Simulation summary

AgIn4LaMg (P4/mmm)
functional: DFT-HSE06
transverse speed of sound in a polycrystal: 2.119 km/s
elastic Debye temperature: 238.1 K

AuBaGe3 (I4mm)
functional: WC
volume: 22.3 Å³/atom